Task: estimate the PBEsol result for random vacancies on the Si sublattice of orthorhombic PdSi (space group Pnma, #62) (c = 6.2/100 per lattice site, or 12% relative to Si sites only) (remark: a cell changed shape, which a film might not allow).
Answer: typical distance from Si to the nearest Si 2.67 Å, typical distance from Si to the nearest Pd 2.41 Å and typical distance from Pd to the nearest Pd 2.85 Å

Q: What does B2GP-PLYP-D3(BJ)//ωB97X-D3(BJ) give for dissociative electron attachment to gas-phase HfH2Cl yielding Cl⁻ and HfH2 (remark: not checked against measurements)?
A: The thermochemical threshold energy at 0 K is 2.01 eV.

Q: What does r2SCAN give for C on O's site next to interstitial H in α-Al2O3 (space group R-3c) (in its lowest form at each charge) (remark: not checked against measurements)?
A: The lowest principal value of the elastic dipole (positive if it expands the crystal) (charge +1, Fermi level at the valence band top) is 3.7 eV, the middle principal value of the elastic dipole (positive if it expands the crystal) (charge +1, Fermi level at the valence band top) is 7.9 eV and the highest principal value of the elastic dipole (positive if it expands the crystal) (charge +1, Fermi level at the valence band top) is 23.5 eV.

Q: What does HSE06 on r²SCAN geometries give for a Ga atom (bonded to 5 O; 2.88 Å from the defect) at an O vacancy holding one H (charge +1; as H on metal; the missing O was bonded to 3 Ga; nearest metals Ga at 1.8 Å, Ga at 2.0 Å, Ga at 2.9 Å, Ga at 3.0 Å and Ga at 3.4 Å) in amorphous form of Ga2O3 (remark: such values missed their lab check; a learned potential made the glass)?
A: The quadrupole coupling C_Q of ⁷¹Ga is 14.0 MHz.

Task: estimate the r2SCAN result for Pt-site In at the energy barrier top for 1/6[11-2] shear on (111) in cubic Pt (space group Fm-3m, #225).
Answer: Bader charge of In (on the site nearest the fault plane) 1.15 e, distance from In to its nearest atom (on the site nearest the fault plane) 2.789 Å, Bader charge of In (far from the fault) 1.17 e, distance from In to its nearest atom (far from the fault) 2.796 Å and relaxation volume (far from the fault) 3.4 Å³

Task: estimate the PBEsol result for polar orthorhombic (Pca21) ZrO2 with Sn on 6.25% of the cation sites and uncompensated vacancies on 3.12% of the O sites (stress-free, one quasi-random Zr30Sn2O62 cell, single domain, axis 1 the long one and 3 along the polarization as counted from fluorite) (remark: not checked against measurements).
Answer: piezoelectric constant d33 -1.5 pm/V, piezoelectric constant d31 -3.0 pm/V, piezoelectric constant d32 -4.4 pm/V, piezoelectric constant d15 -4.3 pm/V, piezoelectric constant d24 10.0 pm/V and piezoelectric constant d33,f of a clamped film (along c) -3.87 pm/V

Q: What does LAK on r²SCAN geometries give for an O atom (bonded to 2 In and 1 Ga; 2.53 Å from the defect) at an O vacancy holding one H (charge -1; as H on metal; the missing O was bonded to 1 In and 2 Ga; nearest metals Ga at 1.6 Å, In at 2.1 Å, Ga at 2.5 Å, Zn at 3.4 Å and In at 3.5 Å) in amorphous InGaZnO4 of low density (5.53 g/cm³) (remark: such values missed their lab check; a learned potential made the glass; metals trap two of the electrons, and in HSE06 such forms are almost never as stable as charge +1; includes a lasting rearrangement of the glass)?
A: The quadrupole coupling C_Q of ¹⁷O is 3.48 MHz.

Task: estimate the PBEsol result for wurtzite-type Al0.67Sc0.33N containing Hf at 6.25% of cation sites and charge-balancing cation vacancies at 2.08% of cation sites (zero stress, one Al28Sc16Hf3N48 special quasirandom structure (SQS), single-domain) (remark: not checked against measurements).
Answer: piezoelectric constant e33 2.95 C/m², piezoelectric constant e31 -0.71 C/m², piezoelectric constant e15 -0.20 C/m² and piezoelectric constant e31,f of a clamped film -3.05 C/m²

Task: estimate the HSE06 on r²SCAN+rVV10 geometries result for the 180° domain wall on (010) in polar orthorhombic (Pca21) HfO2 (with the tetragonal pattern reversed and the polar layers in register, which is locally Pbca, at -3% biaxial strain across the polar axis) (remark: not checked against measurements).
Answer: theoretical band gap (of a single domain, on the supercell's k-mesh) 6.05 eV, theoretical band gap (with the walls, on the supercell's k-mesh) 6.00 eV, valence band edge relative to a single domain's -0.02 eV and conduction band edge relative to a single domain's -0.07 eV

Task: estimate the RPBE result for a fully strained (unrelaxed in-plane) epitaxial Nb layer on Pd(110) (remark: the same calculation in r2SCAN+rVV10 missed its lab check on wetting; the program warned about an electronic state; the slab's magnetism may be an artefact).
Answer: energy per atom to add monolayer 1 from the unstrained bulk metal (negative if it wets) 0.03 eV, change in surface energy from the first monolayer, against the bulk metal 0.05 J/m², binding energy per atom of the first monolayer against free atoms (positive if bound) 6.35 eV and energy per atom to bury the first monolayer under the substrate's top layer -1.13 eV

Task: estimate the rev-vdW-DF2 result for β-WP2 (remark: not checked against measurements).
Answer: harmonic enthalpy of formation at 298 K (from solid W and black phosphorus) -0.410 eV/atom

Task: estimate the PBEsol ΔSCF on r²SCAN+rVV10 geometries result for a Mo atom (in ClMoO2; bonded to 2 O and Cl, and to O of the surface) of reacted MoO2Cl2 (split into ClMoO2 (on O and Ru) and Cl (on Ru)) on Ru(0001) slab with an ordered (2×2) overlayer of O adatoms in threefold hcp positions (¼ monolayer) (adsorbed at a surface density of 0.99 × 10¹⁴ per cm²) (remark: its lab check passed, but had no case like this; its calibration, in a metal, may not carry over; other products may be lower; less sure for a transition metal in a compound).
Answer: core-level Mo 3d5/2 binding energy (from the Fermi level, calibrated to one measured line) 229.69 eV

Q: What does a mean-field microkinetic model on rev-vdW-DF2 (worse than guessing on published processes) give for thermal ALD of Mo on Mo(110) from Mo(PhMe)2, then O2 (doses: 10 Pa for 2 s then 100 Pa for 10 s, with 5 s purges) (remark: this model missed its lab check; depends on steps whose barriers are unknown; the model has no sink for the precursor's carbon, so any that stays limits growth; saturation is unsure, as dense layers rebuild the surface; no growth of Mo, with solid MoO2 favoured; that may be false, as this functional puts deposition too far uphill; the lack of growth may be false, as a ligand can't leave in the model)?
A: The net Mo growth per cycle (100 °C) is 0.00 atoms/nm², the net Mo growth per cycle (200 °C) is 0.00 atoms/nm² and the net Mo growth per cycle (300 °C) is 0.00 atoms/nm².

Task: estimate the r2SCAN result for monoclinic (P21/c) ZrO2 with Si on 6.25% of the cation sites (clamped to the polar phase's (111) plane at -2% biaxial strain, in its own lowest orientation, one quasi-random Zr30Si2O64 cell) (remark: not checked against measurements; the monoclinic phase is strongly distorted).
Answer: shortest edge of the pseudocubic cell 5.045 Å, middle edge of the pseudocubic cell 5.213 Å and longest edge of the pseudocubic cell 5.397 Å

Task: estimate the r²SCAN+rVV10 result for a 3-atom W cluster on bare β-Si3N4(0001) (before reaction with the surface) (remark: this method missed its lab check; the surface is metastable, as it has a lower form).
Answer: energy of the heaped or upright form less the flat-lying form 0.89 eV

Task: estimate the r2SCAN result for an interstitial metal atom, In, in a-SiN:H with hydrogen concentration of 20 at.% (for q = +2, averaged over cells with only the lowest-energy site of each counted) (remark: the glass is a bond-switching model; the guest binds to a flaw of the glass in some cells).
Answer: Bader charge of In 1.21 e and net spin moment 1 μB